crystal  symmetry  theory  result
NiPt3  Imm2, orthorhombic  DFT (r2SCAN)  size of the spin moment per nickel atom with spin-orbit interaction included 1.10 Bohr magnetons; size of the spin moment per platinum atom with spin-orbit interaction included 0.24 Bohr magnetons; total spin mag. moment incl. SO coupling 1.75 μB per formula unit
GdPt2In  P6_3/mmc, hexagonal  DFT (r2SCAN)  size of the spin moment per gadolinium atom with spin-orbit interaction included 7.05 Bohr magnetons; total spin mag. moment incl. SO coupling 7.27 μB per formula unit
GaPaV2O8  Cmmm  DFT (r2SCAN)  size of the spin moment per vanadium atom with spin-orbit interaction included 0.75 Bohr magnetons
LuWO4  P2/c  r2SCAN+U  size of the spin moment per tungsten atom with spin-orbit interaction included 0.38 Bohr magnetons